DFT results

DFT-LDA predicts that a neutral missing copper atom in TiRhCuAl (F-43m) (supercell of 32 atoms) has an electronic DOS in a window of about ±0.4 eV centered on the Fermi energy of 0.742 states/eV per atom.

DFT (PBEsol) gives a neutral missing silicon atom (next to 5 Si, 3 Ti and 2 V) in TiV2Si6 (C222) (supercell of 36 atoms) an electronic DOS in a window of about ±0.4 eV centered on the Fermi energy of 0.453 states/eV per atom.

DFT (PBEsol) predicts that Hf4S3Se4Te (P3m1) has an electronic DOS in a window of about ±0.4 eV centered on the Fermi energy of 0.206 states/eV per atom.

DFT (r2SCAN) predicts that a germanium substitutional on gallium in Mg3Ni2Ga (Fd-3m) (1 out of 4) has an electronic DOS in a window of about ±0.4 eV centered on the Fermi energy of 0.429 states/eV per atom.